With r²SCAN, we obtain for monoclinic PdAg (space group C2/m, No. 12) an interband contribution to ε2 at 0.5 eV of 30, an interband contribution to ε2 at 0.75 eV of 28, an interband contribution to ε2 at 1 eV of 25, an interband contribution to ε2 at 1.25 eV of 22, an interband contribution to ε2 at 1.5 eV of 24 and an interband contribution to ε2 at 2 eV of 16. Calculations on monoclinic Bi5Rh2O12 (space group C2/m, No. 12) with r²SCAN yield an interband contribution to ε2 at 0.5 eV of 36, an interband contribution to ε2 at 0.75 eV of 12, an interband contribution to ε2 at 1 eV of 5.2, an interband contribution to ε2 at 1.25 eV of 3.7, an interband contribution to ε2 at 1.5 eV of 2.8 and an interband contribution to ε2 at 2 eV of 1.7. Calculations on tetragonal La2AuZn3Ge4 (space group P-4m2, No. 115) with r²SCAN yield an interband contribution to ε2 at 0.5 eV of 30, an interband contribution to ε2 at 0.75 eV of 34, an interband contribution to ε2 at 1 eV of 33, an interband contribution to ε2 at 1.25 eV of 35, an interband contribution to ε2 at 1.5 eV of 31 and an interband contribution to ε2 at 2 eV of 25. With r²SCAN, we obtain for hexagonal Ca3CuIn3Sn2 (space group P-62m, No. 189) an interband contribution to ε2 at 3 eV of 14 and an interband contribution to ε2 at 5 eV of 4.7.